DFT results

At the DFT-PBEsol level, the NiHfSi$_{2}$(100) surface (Pmn2$_{1}$, no. 31) (5.7 Å film) shows an average nearest-neighbor distance ⟨d$_{NN}$⟩ of 2.427 Å, an extent of the slab's atomic coordinates along the surface normal of 4.139 Å and a shortest nearest-neighbor distance of 2.290 Å. At the DFT-PBEsol level, the PtSeTe(11$\bar{2}$0) surface (P3m1, no. 156) (7.8 Å film) shows an average nearest-neighbor distance ⟨d$_{NN}$⟩ of 2.509 Å, an extent of the slab's atomic coordinates along the surface normal of 5.959 Å and a shortest nearest-neighbor distance of 2.418 Å. According to DFT-PBEsol, the SnSrP(100) surface (P4/nmm, no. 129) (10.8 Å film) has an average nearest-neighbor distance ⟨d$_{NN}$⟩ of 2.632 Å, an extent of the slab's atomic coordinates along the surface normal of 8.610 Å and a shortest nearest-neighbor distance of 2.411 Å. According to DFT-r2SCAN, the Hf$_{2}$CSi(100) surface (Imm2, no. 44) (9.3 Å film) has an average nearest-neighbor distance ⟨d$_{NN}$⟩ of 2.185 Å, an extent of the slab's atomic coordinates along the surface normal of 8.148 Å and a shortest nearest-neighbor distance of 1.904 Å.